Computed values

At the r²SCAN level, yttrium monosilicide (space group Pnma) shows a ΔHf of -0.90 eV/atom. Experiment gives YSi (Cmcm) a formation enthalpy of -135 kJ/mol (298 K).
According to r²SCAN, Sc4IrPd2 intermetallic (space group R-3m) has a ΔHf of -0.84 eV/atom.
According to r²SCAN, CaPtAl intermetallic (space group Pbcm) has a ΔHf of -1.02 eV/atom.
According to r2SCAN+U, the gallium chromium vanadium oxide GaCr2VO6 (space group R3) has a ΔHf of -2.35 eV/atom.
According to r²SCAN, NbZn2Ga (space group P4/mmm) has a ΔHf of -0.31 eV/atom.
According to r2SCAN+rVV10, KCaTbBr6 (space group P-31c) has a ΔHf of -2.17 eV/atom.
At the r²SCAN level, CsMoO2(NO3)3 (space group C2) shows a ΔHf of -0.93 eV/atom.
At the r²SCAN level, Mn4AuZnN2 (space group Amm2) shows a ΔHf of -0.42 eV/atom.
According to r²SCAN, FeCo2Sn3 intermetallic (space group Pmma) has a ΔHf of 0.07 eV/atom.
According to r2SCAN+rVV10, the barium lanthanum tin sulfide Ba2LaSnS5 (space group Cmc21) has a ΔHf of -1.93 eV/atom.
According to r²SCAN, the magnesium iron phosphide Mg2Fe12P7 (space group Pm) has a ΔHf of -0.36 eV/atom.
At the r²SCAN level, Sc2Mg3Zn2 intermetallic (space group Cmmm) shows a ΔHf of -0.19 eV/atom.
At the r²SCAN level, AgCuS4 (space group P2/c) shows a ΔHf of -0.08 eV/atom.
At the r²SCAN level, the lanthanum rhodium gallium germanide La2Rh4GaGe3 (space group P-4m2) shows a ΔHf of -0.94 eV/atom.
At the r²SCAN level, the titanium manganese aluminum boride Ti2Mn5AlB2 (space group P4/mbm) shows a ΔHf of -0.38 eV/atom.
According to r²SCAN, V5Cr4Ga intermetallic (space group P4/mmm) has a ΔHf of -0.04 eV/atom.